Simulation summary

When the reaction Ru(EtCp)(NC4H4) → C11H12NRu* + H* (by C-H scission; Ru(EtCp)(NC4H4) = (ethylcyclopentadienyl)(pyrrolyl)ruthenium) at a full inhibitor layer of butanethiol (bound by BuSH → C4H9S* + ½ H2; 5.7 per nm²) on bare Ru(0001) (1.57 nm² cell, gas at 10 Pa) is calculated with transition-state theory on optB88-vdW//r2SCAN+rVV10 (remark: not checked against measurements; from a constrained structure, not a true saddle; the final products' energy is unknown; the inhibitors move aside, over an unknown barrier; with estimated vibrations), the log10(r_net / s⁻¹) per site at 150 °C, competing reactions neglected is -61.3, the log10(r_net / s⁻¹) per site at 250 °C, competing reactions neglected is -49.9 and the log10(r_net / s⁻¹) per site at 350 °C, competing reactions neglected is -42.1.
When gaseous GeHBr3 (name: tribromogermane) is calculated with binary-encounter-Bethe (BEB) theory on Hartree-Fock orbitals with an ωB97M-V threshold (remark: not checked against measurements), the Maxwellian EII rate coefficient at kT_e = 2 eV is 3.3e-16 m³/s, the Maxwellian EII rate coefficient at kT_e = 3 eV is 3.2e-15 m³/s, the Maxwellian EII rate coefficient at kT_e = 5 eV is 2.2e-14 m³/s and the Maxwellian EII rate coefficient at kT_e = 10 eV is 1.1e-13 m³/s.
When B on Si's site next to interstitial Mn in diamond cubic Si (Fd-3m) (charge 0, spin 2, about Cs symmetry, nucleus: Si with 4 Si at 2.36 to 2.41 Å and 1 Mn at 2.76 Å, 2.76 Å from the atom with the most spin) is calculated with DD-PBE0 on HSE06 geometries, the net spin within the atom's Voronoi cell is 0.038 electrons.
When the gas-phase reaction Sn(NMe2)4 → Sn(NMe2)3 + NMe2 is calculated with a collision-limit estimate on ωB97M-V//PBE0-D3(BJ) (remark: not checked against measurements), the upper-bound log10 k(p→∞) at 200 °C, with k in s⁻¹ is -5.7, the upper-bound log10 k(p→∞) at 300 °C, with k in s⁻¹ is -1.1 and the upper-bound log10 k(p→∞) at 400 °C, with k in s⁻¹ is 2.1.
We ran r2SCAN on an ordered alloy with Sc on 1 of 4 Al sites in AlN (P63mc) (wurtzite structure, neutral Al3ScN4 cell of symmetry P3m1, Sc fills whole (0001) planes, in tension along [0001], other stresses relaxed) and found that its bond distance r_Sc–N (bond with the largest elongation, ε_tensile = 12.5%) is 2.417 Å, its bond distance r_Sc–N (bond with the largest elongation, ε_tensile = 15%) is 2.533 Å, its bond distance r_Sc–N (bond with the largest elongation, ε_tensile = 16.5%) is 2.625 Å, its bond distance r_Sc–N (bond with the largest elongation, ε_tensile = 17.5%) is 2.673 Å, its bond distance r_Sc–N (bond with the largest elongation, ε_tensile = 18.8%) is 2.778 Å and its bond distance r_Sc–N (bond with the largest elongation, ε_tensile = 20%) is 3.056 Å.
We ran ωB97X-D3(BJ) on the transition structure for Co(CH2CHCH2)(SiH3)2(CO)2 formation from Co(CH2CHCH2)(CO)2 and Si2H6 by gas-phase oxidative addition (singlet path) and found that its absolute frequency of the imaginary mode is 184 cm-1 and its net charge of the first reactant fragment from Hirshfeld population analysis is 0.04 e.
We ran BEEF-vdW on rescaled rev-vdW-DF2 geometries on upward diffusion of subsurface hydrogen at the Co/Si-terminated (110) facet of CoSi2 (1.2 H atoms/nm², from its most stable site up to 2.15 Å deep to that on the surface) (remark: not checked against measurements) and found that its overall ΔE‡ (no ZPE correction) is 0.05 eV.
When a Ga atom (bonded to 4 O; 2.76 Å from the defect) at interstitial H (charge -1; as H on metal; nearest metals Ga at 1.5 Å, Ga at 2.8 Å, Zn at 3.0 Å, Ga at 3.1 Å and Zn at 3.7 Å) in low-density non-crystalline InGaZnO4 (mass density 5.24 g/cm³) is calculated with HSE06 on r2SCAN geometries (remark: such values missed their lab check; a learned potential made the glass; usually not the lowest form at this charge), the nuclear quadrupole coupling constant C_Q of ⁷¹Ga is 14.8 MHz.
When Al in place of one Nb atom 2.2 Å below the Nb(110) surface is calculated with rev-vdW-DF2 (remark: this method missed its lab check on pure metals), the substitutional formation energy E_form (Al supplied by solid aluminum, Nb removed to solid niobium) is -0.42 eV and the seg. energy (ref. like site at depth 4.6 Å, negative favors this site) is 0.27 eV.
We ran r2SCAN-D4//ωB97X-D3(BJ) on gaseous OsMe4 (name: tetramethylosmium) (remark: not checked against measurements) and found that its vertical IP is 7.03 eV, its adiabatic ionization energy is 6.94 eV, its adiabatic electron affinity EA_ad is 0.07 eV and its vertical detachment energy (VDE) of the anion is 1.17 eV.
We ran transition-state theory on HSE06-D3(BJ)//r2SCAN+rVV10 on the reaction [C4H9S]* + MoCl5 → Cl* + [C4H9S]MoCl4 at a full inhibitor layer of butanethiol (bound by BuSH + OH* → C4H9S* + H2O; 3.0 per nm²), less one molecule per cell, on hydroxylated m-ZrO2(-111) surface (4.5 bridging OH/nm²) (1.33 nm² cell, gas at 10 Pa) (remark: not checked against measurements; in the adsorbed product the ligand only bridges to the surface; no saddle was found; the products lie above the transition state; with estimated vibrations) and found that its log10(r_net / s⁻¹) per site at 250 °C, competing reactions neglected is -0.8, its log10(r_net / s⁻¹) per site at 400 °C, competing reactions neglected is 3.0 and its log10(r_net / s⁻¹) per site at 550 °C, competing reactions neglected is 4.0.
We ran HSE06 on a bromine-for-carbon substitution in 4H-SiC (4H polytype, hexagonal (h) C site, charge +3) (remark: from a small supercell, whose images affect the defect strongly) and found that its on-site force constant of Br along the softest direction is 14.9 eV/Å², its intermediate principal on-site spring constant k_mid of bromine is 15.2 eV/Å² and its on-site force constant of Br along the stiffest direction is 15.2 eV/Å².
We ran a collision-limit estimate on CCSD(T)//PBE0-D3(BJ) on the gas-phase reaction Pb(OtBu)2 → Pb(OtBu) + OtBu (remark: not checked against measurements) and found that its upper-bound log10 k(p→∞) at 200 °C, with k in s⁻¹ is -11.8, its upper-bound log10 k(p→∞) at 300 °C, with k in s⁻¹ is -6.3 and its upper-bound log10 k(p→∞) at 400 °C, with k in s⁻¹ is -2.3.
When the gas-phase dissociative electron attachment e⁻ + NbOCl3 → NbOCl2⁻ + Cl is calculated with r2SCAN-D4//ωB97X-D3(BJ) (remark: not checked against measurements; a ground state's spin is unsure), the thermochemical threshold at 0 K is 2.59 eV.
When the gas-phase reaction MoMeF5 → MoF5 + Me is calculated with a collision-limit estimate on CCSD(T)//PBE0-D3(BJ) (remark: not checked against measurements), the upper-bound log10 k(p→∞) at 200 °C, with k in s⁻¹ is 6.9, the upper-bound log10 k(p→∞) at 300 °C, with k in s⁻¹ is 9.0 and the upper-bound log10 k(p→∞) at 400 °C, with k in s⁻¹ is 10.4.
When the reaction RhClBr2(g) + e⁻ → RhBr2⁺(g) + Cl(g) + 2e⁻ is calculated with B2GP-PLYP-D3(BJ)//ωB97X-D3(BJ) (remark: not checked against measurements; a ground state's spin is unsure; spin-contaminated), the thermochemical threshold at 0 K is 12.00 eV.
When antipolar orthorhombic Pbca HfO2 with cation fractions of 3.12% indium and 3.12% niobium (stress-free, one quasi-random Hf30InNbO64 cell) is calculated with r2SCAN+rVV10 (remark: not checked against measurements), the shortest edge length of the pseudo-cubic unit cell is 4.990 Å, the length of the middle pseudocubic axis is 5.048 Å and the pseudocubic long-axis length is 5.218 Å.
We ran PBEsol on the band of the bend of OH bonded to Hf (one mode per cell) at the reacting site after the step (O)2HfCl2* + H2O → (O)2HfCl(OH)* + HCl (earlier: HfCl4 binds at O-H and loses Cl as HCl, then the grafted group loses Cl as HCl to another O-H) on hydroxylated m-HfO2(-111) surface (OH coverage: 2.3 nm⁻² terminal, 2.3 nm⁻² bridging) (1.3 nm² cell) (remark: such values missed their lab check in r2SCAN+rVV10; the product may have lower forms) and found that its harmonic frequency is 689 cm-1.
When Cl adatom on Mo(110) precovered with 5.3 Cl atoms per nm² (1.12 nm² cell) is calculated with RPBE//rev-vdW-DF2 (remark: the same calculation in rev-vdW-DF2 missed its lab check on clean surfaces; the layer rearranges into a higher form than its reference, and a lower one may exist), the adsorption energy ΔE_ads (exothermic negative) is -3.18 eV and the adsorption energy penalty vs. the clean surface (positive = weaker binding) is 0.66 eV.
When an isolated neutral Ga–Os atom pair (lowest electronic state found, head-on collision, by centre-of-mass energy) is calculated with scalar-relativistic PBE0 (remark: not checked against measurements; lacks spin-orbit coupling, which matters here), the minimum internuclear distance at a collision energy of 1 eV is 1.840 Å, the minimum internuclear distance at a collision energy of 3 eV is 1.755 Å, the minimum internuclear distance at a collision energy of 10 eV is 1.595 Å, the minimum internuclear distance at a collision energy of 30 eV is 1.383 Å and the minimum internuclear distance at a collision energy of 100 eV is 1.117 Å.
We ran RPBE-D3//r2SCAN+rVV10 on SiCl4 adsorbed on amorphous Ta2O5 with 4.7 OH per nm² (coverage 0.79 per nm², reacted: split into SiCl3 (on O) and Cl (unbound), 1 Si-Cl bond opened) (remark: not checked against measurements; one small patch, and a learned potential made the glass; the surface is metastable, as it has a lower form; other products may be lower) and found that its reactive adsorption energy relative to the gas-phase molecule (negative = exothermic) is -1.66 eV.
When the reaction OH* + PhPO3H2 → C6H6O3P* + H2O (PhPO3H2 = phenylphosphonic acid) on a-SiO2 (4.1 OH/nm²) (1.45 nm² cell, gas at 10 Pa) is calculated with transition-state theory on optB88-vdW//r2SCAN+rVV10 (remark: r2SCAN+rVV10 missed its lab check on sticking probabilities; one patch of a glass that a learned potential made; the slab has a lower form), the Arrhenius activation energy at 250 °C, relative to the adsorbed state is 0.84 eV, the log10 of the first-order rate constant for reaction of the adsorbed species, in s⁻¹, at 250 °C is 4.3, the base-10 logarithm of the reverse rate coefficient in s⁻¹ at 250 °C is 7.2 and the log10 of the probability of reaction per gas-surface collision at 250 °C is 0.0.
We ran RPBE on rescaled rev-vdW-DF2 geometries on a layer of atomic H on the Si-terminated NiSi2(111) surface (9.8 H atoms/nm²) (remark: the same calculation in rev-vdW-DF2 missed its lab check on pure metals) and found that its mean adsorption energy per H atom (H taken from gaseous ½ H2, negative if exothermic) is -0.10 eV.
When the gas-phase abstraction Ni(acac)2 + Cl → Ni(CH3C(O)CHC(CH2)O)(acac) + HCl (acac: acetylacetonate) is calculated with transition-state theory with Eckart tunneling on ωB97M-V//ωB97X-D3(BJ) (remark: not checked against measurements; a ground state's spin is unsure), the log10 of the fraction of collisions leading to reaction at 100 °C (high-pressure limit) is -1.8, the log10 of the fraction of collisions leading to reaction at 200 °C (high-pressure limit) is -2.0, the log10 of the fraction of collisions leading to reaction at 300 °C (high-pressure limit) is -2.2 and the log10 of the fraction of collisions leading to reaction at 400 °C (high-pressure limit) is -2.2.
When the gas-phase reaction V(OtBu)4 → V(OH)(OtBu)3 + Me2C=CH2 is calculated with transition-state theory on ωB97M-V (remark: not checked against measurements), the log10 of the HPL rate constant k∞ in s⁻¹ at 200 °C is -10.7, the log10 of the HPL rate constant k∞ in s⁻¹ at 300 °C is -6.3 and the log10 of the HPL rate constant k∞ in s⁻¹ at 400 °C is -3.2.
When gaseous TaH2⁻ (triplet, anion of: tantalum dihydride) is calculated with B2GP-PLYP-D3(BJ)//ωB97X-D3(BJ) (remark: a ground state's spin is unsure; spin-contaminated), the electronic energy of the quintet relative to the triplet is 0.08 eV.
When a niobium-for-silicon substitution in sinoite (Si2ON2) is calculated with r2SCAN with HSE06 band edges (remark: less sure for a partly filled d or f shell; the host's gap may be too narrow; this method missed its lab check), the trap level Et − Ev (+1/0) is 3.31 eV, the trap depth Ec − Et (+1/0) is 3.30 eV, the trap level Et − Ev (0/-1) is 4.82 eV, the trap depth Ec − Et (0/-1) is 1.80 eV, the trap level Et − Ev (-1/-2) is 5.49 eV and the trap depth Ec − Et (-1/-2) is 1.12 eV.
We ran r2SCAN on an O atom (bonded to 2 In and 2 Zn; 3.25 Å from the defect) at an O vacancy holding one H (charge +1; as H on metal; the missing O was bonded to 1 Ga and 2 Zn; nearest metals Ga at 1.8 Å, Zn at 2.0 Å, Zn at 2.3 Å, Zn at 2.9 Å and Zn at 3.2 Å) in amorphous In-Ga-Zn oxide (In:Ga:Zn = 5:1:3) (remark: such values missed their lab check; a learned potential made the glass) and found that its C_Q(¹⁷O) is 3.07 MHz and its ηQ is 0.80.
We ran DD-r2SCAN on an oxygen-for-nitrogen substitution in β-Si3N4 (on the N site with 3 Si neighbours at a mean 1.73 Å, net spin 0 μB at charge +1 and 1 μB at charge 0) (remark: one charge is never the lowest (negative U); such values missed their lab check) and found that its Franck–Condon energy EFC in final charge state +1, from the ground-state geometry of initial charge state 0 is 2.78 eV.
We ran r2SCAN on an oxygen vacancy paired with an aluminum-for-germanium substitution in rutile GeO2 (P42/mnm) (charge -1, atom: Al with 5 O at 1.78 to 1.86 Å, part of the defect) (remark: the vacancy's electrons may be shared out unevenly) and found that its ground-state Bader charge of Al is 2.51 e.
We ran PBEsol on one adsorbed Ta atom on an Cu(111) substrate (remark: the same calculation in r2SCAN+rVV10 missed its lab check on metal adatoms) and found that its adsorption energy relative to the free atom (negative = bound) is -4.580 eV.
When a surface Si atom (bonded to 4 Ni and Si, and to Se of the adsorbate; 0.1 Å above the adsorbate-free surface's top heavy atom) beside reacted H2Se (split into Se (on Ni and Si) and 2 × H (on Si)) on bare (010) surface of NiSi (space group Pnma, b < a and b < c) (coverage 0.89 per nm²) is calculated with r2SCAN+rVV10 (remark: the thin slab distorts; the surface is metastable, as it has a lower form; other products may be lower), the shortest Si–Ni bond length is 2.27 Å, the distance from Si to its farthest bonded Ni neighbor is 2.44 Å, the bond distance R(Si–Si) is 2.48 Å and the Si–Se bond length to the adsorbate is 2.35 Å.